First-principles data

Formula & System & Method & Remark & Result \\
\hline
Pt (111), bare & reaction Ru(EtCp)(NC4H4) → C11H12NRu* + H* (by C-H scission; Ru(EtCp)(NC4H4) = (ethylcyclopentadienyl)(pyrrolyl)ruthenium), supercell area of 1.07 nm² & r²SCAN+rVV10 & this method missed its lab check on barriers; its electronic state is in doubt & transition-state energy relative to the separated reactants -2.32 eV; largest step barrier relative to a minimum on the path 0.88 eV \\
TiN (100), bare & reaction [C4H9S]* + SiH3(NSi2H6) → NSi2H6* + [C4H9S]SiH3 at a full inhibitor layer of butanethiol (bound by BuSH → C4H9S* + ½ H2; 5.6 per nm²), supercell area of 1.78 nm² & rev-vdW-DF2//r²SCAN+rVV10 & not checked against measurements; from a constrained structure, not a true saddle; the reference layer relaxed to a lower form & transition-state energy relative to the separated reactants 4.40 eV; E$_a$ from the adsorbed state 4.71 eV \\
W (110), bare & reaction [C4H9S]* + Mo(NtBu)2(NMe2)2 → NMe2* + [C4H9S]Mo(NtBu)2(NMe2) (Mo(NtBu)2(NMe2)2 = bis(tert-butylimido)bis(dimethylamido)molybdenum) at a full inhibitor layer of butanethiol (bound by BuSH → C4H9S* + ½ H2; 6.1 per nm²), less one molecule per cell,, supercell area of 1.48 nm² & rev-vdW-DF2//r²SCAN+rVV10 & not checked against measurements; from a constrained structure, not a true saddle; the reference layer relaxed to a lower form & transition-state energy relative to the separated reactants 7.24 eV; E$_a$ from the adsorbed state 7.91 eV \\
Ru (0001), bare & reaction [C4H9S]* + Al(iBu)3 → iBu* + [C4H9S]Al(iBu)2 (Al(iBu)3 = triisobutylaluminium) at a full inhibitor layer of butanethiol (bound by BuSH → C4H9S* + ½ H2; 5.7 per nm²), less one molecule per cell,, supercell area of 1.57 nm² & optB88-vdW//r²SCAN+rVV10 & not checked against measurements; a higher saddle may lie on the way; an inhibitor lifts off the surface, over an unknown barrier; an unconfirmed saddle & transition-state energy relative to the separated reactants 0.99 eV; E$_a$ from the adsorbed state 2.15 eV \\
amorphous SiO2 with 4.1 OH per nm² & reaction O-H* + RuCpEt(CO)2 → O-RuEt(CO)2* + CpH (RuCpEt(CO)2 = dicarbonyl(cyclopentadienyl)(ethyl)ruthenium) at a full inhibitor layer of acetic acid (bound by AcOH + OH* → C2H3O2* + H2O; 3.4 per nm²), 1.45 nm² cell & optB88-vdW//r²SCAN+rVV10 & not checked against measurements; one patch of a glass that a learned potential made; the slab has a lower form & transition-state energy relative to the separated reactants 1.52 eV; E$_a$ from the adsorbed state 2.47 eV; E$_{TS}$(inhibited) − E$_{TS}$(uninhibited), each at its best site 1.39 eV; ΔE$_{rxn}$ (separated reactants → adsorbed products) 0.44 eV; overall reaction energy, separated reactants to separated products 0.68 eV \\
H/Ge(100)-(2×1) at one H per dimer atom & reaction MoCl5 → MoCl4* + Cl*, supercell area of 1.28 nm² & r²SCAN+rVV10 & this method missed its lab check on barriers; a lower path may exist & transition-state energy relative to the separated reactants 0.14 eV \\
bare Cu(100) & reaction MoCl5 → MoCl4* + Cl* at a full inhibitor layer of (dimethylamino)trimethylsilane (bound by SiMe3(NMe2) → SiC5H14N* + ½ H2; 2.0 per nm²), 1.01 nm² cell & r²SCAN+rVV10 & not checked against measurements; an unconfirmed saddle & transition-state energy relative to the separated reactants -2.23 eV; E$_{TS}$(inhibited) − E$_{TS}$(uninhibited), each at its best site 1.97 eV \\
amorphous HfO2 with 6.7 OH per nm² & reaction O-H* + MoCl5 → O-MoCl4* + HCl at a full inhibitor layer of acetylacetone (enol) (bound by Hacac + OH* → C5H7O2* + H2O; 3.3 per nm²), 1.19 nm² cell & rev-vdW-DF2//r²SCAN+rVV10 & not checked against measurements; from a constrained structure, not a true saddle; one patch of a glass that a learned potential made & transition-state energy relative to the separated reactants 0.25 eV; E$_{TS}$(inhibited) − E$_{TS}$(uninhibited), each at its best site 1.88 eV \\
a-Ta$_2$O$_5$ with 4.7 OH nm⁻², bearing O-Ru(C$_5$H$_5$)* from O-H* + RuCp2 → O-Ru(C$_5$H$_5$)* + CpH & reaction Ru(C5H5)* + H2 → RuH(C5H5)* + H* (with that H on an atom that held the fragment), supercell area of 1.27 nm² & HSE06-D3(BJ)//r²SCAN+rVV10 & not checked against measurements; one patch of a glass that a learned potential made; the slab has a lower form & transition-state energy relative to the separated reactants 0.73 eV; ΔE$_{rxn}$ (separated reactants → adsorbed products) -0.10 eV \\
amorphous Si$_3$N$_4$ with surface densities of 4.3 NH$_2$ and 4.3 NH per nm² & reaction N-H* + MoCp2H2 → N-MoH(C5H5)2* + H2 (MoCp2H2 = bis(cyclopentadienyl)dihydridomolybdenum) at a full inhibitor layer of acetic acid (bound by AcOH + NH2* → C2H3O2* + NH3; 4.3 per nm²), less one molecule per cell,, supercell area of 1.16 nm² & HSE06-D3(BJ)//r²SCAN+rVV10 & not checked against measurements; a structure isn't fully relaxed; from a constrained structure, not a true saddle; its edge-sharing tetrahedra may be unusually reactive; one patch of a glass that a learned potential made; the slab has a lower form & transition-state energy relative to the separated reactants 2.63 eV; E$_a$ from the adsorbed state 3.55 eV; E$_{TS}$(inhibited) − E$_{TS}$(uninhibited), each at its best site 0.81 eV \\
Si(100)-(2×1), with one NH2 and one H on each dimer, and every NH2 on the same side of the row & reaction [C4H9S]* + Hf(NMe2)4 → NMe2* + [C4H9S]Hf(NMe2)3 (Hf(NMe2)4 = tetrakis(dimethylamido)hafnium) at a full inhibitor layer of butanethiol (bound by BuSH + NH2* → C4H9S* + NH3; 3.4 per nm²), less one molecule per cell,, 1.18 nm² cell & HSE06-D3(BJ)//r²SCAN+rVV10 & not checked against measurements; from a constrained structure, not a true saddle & transition-state energy relative to the separated reactants 0.11 eV; E$_a$ from the adsorbed state 0.98 eV \\
Si$_{0.5}$Ge$_{0.5}$(100) surface in which each Si–Ge dimer has OH on Si and H on Ge, with the OH alternating between the two sides of the row & reaction O-[C3H9Si]* + MoCl5 → O-MoCl4* + [C3H9Si]Cl at a full inhibitor layer of (dimethylamino)trimethylsilane (bound by SiMe3(NMe2) + H* → SiC3H9* + C2H7N; 3.3 per nm²), less one molecule per cell,, supercell area of 1.22 nm² & r²SCAN+rVV10 & not checked against measurements; an electron may have moved between the precursor and the surface; one random arrangement of the alloy & transition-state energy relative to the separated reactants 1.24 eV; E$_a$ from the adsorbed state 2.37 eV \\
Co (0001), bare & reaction Mo(PhEt)2 → Mo(PhEt)* + PhEt* (Mo(PhEt)2 = bis(ethylbenzene)molybdenum), supercell area of 1.47 nm² & r²SCAN+rVV10 & this method missed its lab check on barriers; a structure isn't fully relaxed; from a constrained structure, not a true saddle & transition-state energy relative to the separated reactants -1.81 eV \\
model native oxide of Cu: Cu$_2$O(100), bridging OH coverage 5.6 per nm² & reaction Ru(EtCp)2 → C14H17Ru* + H* (by C-H scission, and then H2O leaves to the gas; Ru(EtCp)2 = bis(ethylcyclopentadienyl)ruthenium) at a full inhibitor layer of 3-hexyne (bound by hexyne + H* → C6H11*; 2.8 per nm²), less one molecule per cell,, supercell area of 1.43 nm² & r²SCAN+rVV10 & not checked against measurements & transition-state energy relative to the separated reactants 0.55 eV; E$_a$ from the adsorbed state 1.65 eV; E$_{TS}$(inhibited) − E$_{TS}$(uninhibited), each at its best site 0.04 eV; ΔE$_{rxn}$ (separated reactants → adsorbed products) 0.32 eV; overall reaction energy, separated reactants to separated products 0.30 eV \\
amorphous MoO$_3$ surface bearing 4.1 OH groups per square nanometer, a model of the native oxide on Mo metal & reaction O-[C5H5N]* + MoO2Cl2 → O-MoOCl2(O[C5H5N])* at a full inhibitor layer of pyridine (bound by pyridine → C5H4N* + H*; 2.0 per nm²), less one molecule per cell,, supercell area of 1.46 nm² & r²SCAN+rVV10 & not checked against measurements; a lower path may exist; a structure isn't fully relaxed; from a constrained structure, not a true saddle; its electronic state is in doubt; one patch of a glass that a learned potential made & transition-state energy relative to the separated reactants 1.03 eV; E$_a$ from the adsorbed state 2.21 eV \\
hydroxylated monoclinic ZrO2(-111), with 4.5 bridging OH per nm², carrying the product of O-H* + MoOF4 → O-MoOF3* + HF & reaction MoOF3* + H2 → MoHOF2* + HF, 1.33 nm² cell & optB88-vdW//r²SCAN+rVV10 & not checked against measurements; the saddle may be that of another motion & transition-state energy relative to the separated reactants 1.19 eV \\
clean WC(0001) (W-terminated) & reaction Hf(NMe2)4 → C8H23HfN4* + H* (by C-H scission; Hf(NMe2)4 = tetrakis(dimethylamido)hafnium) at a full inhibitor layer of aniline (bound by aniline → C6H6N* + ½ H2; 3.4 per nm²), less one molecule per cell,, supercell area of 0.88 nm² & optB88-vdW//r²SCAN+rVV10 & not checked against measurements; the layer has a lower form & transition-state energy relative to the separated reactants -0.83 eV; E$_{TS}$(inhibited) − E$_{TS}$(uninhibited), each at its best site 2.12 eV; ΔE$_{rxn}$ (separated reactants → adsorbed products) -1.36 eV \\
Mo (110), bare & reaction Ta(NtBu)(NMe2)3 → Ta(NtBu)(NMe2)2* + NMe2* (Ta(NtBu)(NMe2)3 = (tert-butylimido)tris(dimethylamido)tantalum) at a full inhibitor layer of butanethiol (bound by BuSH → C4H9S* + ½ H2; 5.9 per nm²), less one molecule per cell,, supercell area of 1.54 nm² & rev-vdW-DF2//r²SCAN+rVV10 & not checked against measurements; from a constrained structure, not a true saddle; the inhibitors move aside, over an unknown barrier & transition-state energy relative to the separated reactants 5.64 eV; E$_{TS}$(inhibited) − E$_{TS}$(uninhibited), each at its best site 9.04 eV \\
native cobalt oxide, modelled as wurtzite CoO(0001) with 5.7 bridging OH/nm² & reaction Ru(tmm)(CO)3 → Ru(tmm)(CO)2* + CO (Ru(tmm)(CO)3 = tricarbonyl(trimethylenemethane)ruthenium) at a full inhibitor layer of 3-hexyne (bound by hexyne + H* → C6H11*; 2.8 per nm²), less one molecule per cell,, supercell area of 1.40 nm² & rev-vdW-DF2//r²SCAN+rVV10 & not checked against measurements; an unconfirmed saddle; this method nearly closes the oxide's gap & transition-state energy relative to the separated reactants 1.04 eV; E$_a$ from the adsorbed state 1.52 eV; E$_{TS}$(inhibited) − E$_{TS}$(uninhibited), each at its best site 0.14 eV \\
OH-terminated disordered RuO$_2$ layer on Ru(0001) at 3.8 OH/nm², modelling native ruthenium oxide & reaction O-H* + Ru(tmm)(CO)3 → O-Ru(CO)3(tmm·H)* (Ru(tmm)(CO)3 = tricarbonyl(trimethylenemethane)ruthenium) at a full inhibitor layer of bis(dimethylamino)dimethylsilane (bound by SiMe2(NMe2)2 + H* → SiC4H12N* + C2H7N; 1.9 per nm²), less one molecule per cell,, supercell area of 1.57 nm² & optB88-vdW//r²SCAN+rVV10 & not checked against measurements; from a constrained structure, not a true saddle; its electronic state is in doubt; one patch of a glass that a learned potential made; the true top may be higher & transition-state energy relative to the separated reactants -0.12 eV; E$_{TS}$(inhibited) − E$_{TS}$(uninhibited), each at its best site 0.07 eV \\
amorphous Al$_2$O$_3$ with 7.2 OH per nm² after the reaction O-H* + Ru(EtCp)(dmpd) → O-Ru(EtCp)* + Hdmpd & reaction Ru(EtCp)* + H2 → RuH(EtCp)* + H* (with that H on an atom that held the fragment), supercell area of 1.11 nm² & HSE06-D3(BJ)//r²SCAN+rVV10 & not checked against measurements; one patch of a glass that a learned potential made; the slab has a lower form & transition-state energy relative to the separated reactants 0.69 eV; ΔE$_{rxn}$ (separated reactants → adsorbed products) 0.00 eV \\